First-principles data

PbIn2ZrO6 (space group R32); PBE; volume: 14.0 Å³/atom
InGaAs2 (space group P3m1), +1.5% biaxial strain parallel to (11-20); PBE; energy relative to the unstrained cell: 3.767 meV/atom; mean in-plane stress, positive in tension: 1.617 GPa
Au7Zn (space group P2/m), [010] axis strained by +1.5%, remaining dimensions unchanged; MACE-MPA-0 (machine-learned potential); energy relative to the unstrained cell: 1.660 meV/atom; uniaxial stress, positive in tension: 1.937 GPa
NbOBrI, nanosheet, -0.75% equibiaxial in-plane strain; MACE-MPA-0 (machine-learned potential); energy relative to the unstrained cell: 1.206 meV/atom; mean in-plane stress, positive in tension: -0.717 N/m
MoS2, nanosheet, same cell size and shape as MoSe2; PBEsol (remark: without LO-TO splitting); top optical phonon: 452 cm-1
RhCo (space group P3m1); PBEsol (remark: without LO-TO splitting); top optical phonon: 295 cm-1
Sc3In2N5 (space group I4/mmm), +0.5% biaxial strain parallel to (001); PBE (remark: without LO-TO splitting); top optical phonon: 612 cm-1
HgNCl (space group P21/c), pressurized to 4 GPa; PBE; volume: 23.4 Å³/atom